Simulation summary

IrCl3* → IrCl2* + Cl* on Ir(111) precovered with 7.8 CO/nm², A = 1.03 nm² by harmonic transition-state theory on optB88-vdW//rev-vdW-DF2 (remark: the same calculation in rev-vdW-DF2 missed its lab check on clean surfaces' barriers; the layer rearranges into a higher form than its reference, and a lower one may exist; may be too fast, as any rise to the separated fragments isn't counted) → log10 of the forward rate constant in s⁻¹ at 200 °C 7.1, log10 of the forward rate constant in s⁻¹ at 300 °C 8.0, log10 of the forward rate constant in s⁻¹ at 400 °C 8.7, log10 of the reactive sticking coefficient at 300 °C, neglecting site blocking by the layer 0.0
a Si dangling bond (backed by three N) with As in place of the Si near the interface of SiO2 on Si3N4, 6.8 Å into the amorphous Si3N4 from interface 1 by DFT-HSE06 (remark: one site in one model; the glass itself may hold the carrier; this method missed its lab check) → Fermi level above the amorphous Si3N4 VBM at which charge states +2 and 0 have equal formation energy 0.51 eV
amorphous InGaZnO_x (In/Ga/Zn molar ratio 3/1/1), In atom (neighbours O at 2.02, 2.02, 2.13 and 2.17 Å; nearest metal Zn at 3.23 Å; 2.23 Å from the defect) at an O vacancy (charge +2; the missing O was bonded to 2 In and 2 Zn; nearest metals Zn at 2.1 Å, In at 2.2 Å, In at 2.4 Å, Zn at 3.1 Å and In at 3.8 Å) by DFT-r2SCAN (remark: such values missed their lab check, which had only other elements; a learned potential made the glass) → quadrupole coupling constant C_Q of ¹¹⁵In -351 MHz, EFG tensor asymmetry 0.71
bixbyite In2O3, oxygen–titanium defect pair (O(i)–Ti(In)), charge +2, spin 1/2, on the In site with 6 O at a mean 2.19 Å, about C1 symmetry, nucleus: Ti with 7 O at 1.91 to 2.13 Å, part of the defect, 2.13 Å from the atom with the most spin by DFT-HSE06 (remark: not checked against measurements) → ⁴⁷Ti QCC 24.5 MHz, asymmetry parameter of the electric-field-gradient (EFG) tensor 0.55
tetragonal PbTiO3:N (N_O at a head-to-tail 90° DW, wall plane (101)), charge: -1, defect position (nonpolar parent cell): (0.5, 0.5, 0), domain-wall area per defect: 89 Å² by r2SCAN+rVV10 (remark: not checked against measurements; the periodic cell distorts the wall's potential step; uncorrected for its images' field, which can attract the wall) → Eb to the domain wall (positive if attractive) 0.009 eV, defect energy offset between the two domains, magnitude 0.046 eV
the reaction NHN* → NH* + N* on Rh(100) by rev-vdW-DF2 → length of the breaking N-N bond at the TS 1.96 angstrom, abs(ν_imag) at the TS, rigid slab 473 1/cm, total net Bader charge of the adsorbed species in the TS geometry -0.87 e, ZPE correction to Ea,fwd -0.07 eV
zinc-blende InP, indium antisite on the phosphorus site (InP), charge -1, spin 1/2, about Cs symmetry, nucleus: In with 4 In at 2.63 to 2.79 Å, part of the defect and with the most spin by DD-PBE0 on HSE06 geometries (remark: the isotropic part lacks core polarization) → isotropic hyperfine coupling constant a_iso for ¹¹⁵In -115 MHz, anisotropic ¹¹⁵In hyperfine interaction constant b (A∥ = a + 2b) 133 MHz
atomic N adsorbed on Ru(0001) precovered with 0.6 cymene per nm², 1.59 nm² cell, cymene: p-cymene by rev-vdW-DF2 → net adsorbate charge (Bader partitioning of the electron density) -0.89 e, change in surface work function after adsorption 0.03 eV, highest harmonic wavenumber of the adsorbate 541 1/cm
Si3N4, recoiling Si atom, β-Si3N4 structure, bonded to 4 N, 182-atom cell at 0 K, kicked along [-0.54 0.06 0.49 -1], 34° from pointing at a bonded neighbour, on a line that passes 0.3 Å from the Si atom 3.0 Å ahead by r2SCAN molecular dynamics → peak displacement of the struck atom (11.9 eV recoil) 0.99 angstrom, peak displacement of the struck atom (17.2 eV recoil) 1.34 angstrom, peak displacement of the struck atom (20.6 eV recoil) 1.51 angstrom, peak displacement of the struck atom (24.8 eV recoil) 1.66 angstrom, peak displacement of the struck atom (29.7 eV recoil) 1.80 angstrom, peak displacement of the struck atom (35.7 eV recoil) 1.94 angstrom
alpha-GaN, lithium–iron defect pair (LiGa–FeGa), charge -2, spin 5/2, about Cs symmetry, nucleus: Ga with 4 N at 1.88 to 1.98 Å, 3.15 Å from the atom with the most spin, mean of 2 alike by r2SCAN on HSE06 geometries → e²qQ/h for ⁶⁹Ga -23.3 MHz, spin density integrated over the atom's Voronoi cell 0.008 electrons
monoclinic ZrO2 in P2_1/c, No. 14, fluorine–gallium defect pair (F(i)–Ga(Zr)), lowest formation energy configuration for each q by DFT-HSE06 (remark: not checked against measurements) → lowest principal value of the elastic dipole tensor for q = -2, EF = E_VBM (positive = expansive) -9.7 eV, elastic dipole tensor, middle principal component, q = -2, EF at VBM, positive if the defect expands the lattice -1.1 eV, largest principal elastic dipole component, q = -2, Fermi level referenced to and set at the VBM (positive sign for lattice dilation) 4.6 eV
gaseous Cr(C2H4)(CO)4, name: tetracarbonyl(ethylene)chromium by binary-encounter-Bethe (BEB) theory on G0W0 levels//ωB97X-D3(BJ) (remark: not checked against measurements) → total ionization cross section at an incident electron energy of 8 eV 0.0478 Å², total ionization cross section at an incident electron energy of 10 eV 0.656 Å², total ionization cross section at an incident electron energy of 12 eV 1.35 Å², total ionization cross section at an incident electron energy of 15 eV 2.63 Å², total ionization cross section at an incident electron energy of 20 eV 6.67 Å², total ionization cross section at an incident electron energy of 30 eV 13.5 Å²
antiferrodistortive TiSrO3, silver on the titanium site (AgTi), charge -2, spin 1/2, about Ci symmetry, nucleus: O with 1 Ti at 1.76 Å, 1 Ag at 2.24 Å and 3 Sr at 2.50 to 3.01 Å, 2.24 Å from the atom with the most spin, mean of 2 alike by r2SCAN on HSE06 geometries (remark: some of the distortion may be the host's own; in a test radical the isotropic part was over 25% off the all-electron value) → isotropic ¹⁷O HFCC -4.24 MHz, ¹⁷O anisotropic hfi parameter (A∥ − a)/2 -2.71 MHz
aminated monoclinic HfO2(001) slab with 3.8 NH2 and 3.8 OH per nm², both in bridge sites, surface Hf atom (bonded to 5 O and N, and to O of the adsorbate; 1.1 Å below the adsorbate-free surface's top heavy atom) beside intact adsorbed hexafluoroacetylacetone (enol), surface coverage 0.95 nm⁻² by PBEsol ΔSCF on r2SCAN+rVV10 geometries (remark: its lab check passed, but had no case like this; the surface is metastable, as it has a lower form; its calibration, in a metal, may not carry over; at best metastable, as a reacted form is lower; a bond of the surface opens; less sure for a transition metal in a compound) → Hf 4f7/2 core ionization energy (relative to the vacuum level of the surface with no adsorbate, calibrated using one experimental peak) 20.30 eV
Mg/Sn co-doped rocksalt GaN with 4.17% Mg and 4.17% Sn on the cation sites, unstressed, disorder represented by a single Ga44Mg2Sn2N48 quasirandom cell by r2SCAN+rVV10 → mean Ga charge state from Bader partitioning, positive for electron loss 1.76 e, mean Sn charge state from Bader partitioning, positive for electron loss 2.26 e, mean Mg charge state from Bader partitioning, positive for electron loss 1.72 e, mean N charge state from Bader partitioning, positive for electron loss -1.77 e
Zn-substituted polar orthorhombic ZrO2 with Zn on 3.12% of cation sites and 1.56% of the O sites vacant to compensate it, uniform cation-plane-crossing switching path through Pbcm (oxygen crosses), (001) film, ε_biax = +2%, one quasirandom Zr31ZnO63 cell by r2SCAN+rVV10 (remark: this method missed its lab check; real films switch at far lower fields) → intrinsic coercive field from max. dE/dP along the path, forward switching 13.1 MV/cm, intrinsic Ec from the steepest slope of the path (backward) 13.1 MV/cm